Calculated properties

crystal	space group	case	functional	remark	bulk modulus [GPa]
SrCu2Ga3	P6/mmm	-	PBEsol	-	80
alpha-CdSO4	-	at 4 GPa	PBEsol	-	94
PtSnS2Se	C2/m	-	r2SCAN+rVV10	-	30
SrAgSeCl	P4/nmm	-	PBEsol	-	45
FrRhF6	R-3	-	PBEsol	-	9
PtNi2Co3	P4/mmm	-	EAM (force field)	-	183
NaAuP2	Cm	-	PBEsol	-	35
NaSrP	F-43m	-	PET-OMAD-S (machine-learned potential)	-	29
YScGa	P4/nmm	-	MACE-MPA-0 (machine-learned potential)	-	57
CsRb2InI6	R3	-	PET-MAD-S 1.6+D3(BJ) (machine-learned potential)	-	11
InBAl3Sb5	Imm2	-	PET-OMat-S (machine-learned potential)	-	51
Ti4Pt4Sn3Si	P-43m	-	PBEsol	-	158
In4Cu4BiSb3	P-43m	-	PBEsol	-	73
BaMgPdCd	R3m	-	MACE-MPA-0 (machine-learned potential)	-	32
TaPd5	C2/m	-	PBEsol	-	222
Hf2TiC3	I4/mmm	-	PBEsol	-	254
HfNbWAl9	Fmm2	-	PET-OMAD-S (machine-learned potential)	-	121
InAl5Sb6	C222	-	PET-OMAD-S (machine-learned potential)	-	50
MnZnSn	P4/nmm	-	PBEsol	not the ground state	97
CdHg2S2Se	R3m	-	PBEsol	-	57
CdCu2ZnO4	P-42m	-	PBEsol	-	121
HgGaAlTe3Se	P1	-	PET-OMAD-S+D3(BJ) (machine-learned potential)	-	36
ordered Hf0.75Ti0.25O2	P-43m	-	r²SCAN	-	247
Zr3VC4	Cmmm	-	PBEsol	-	249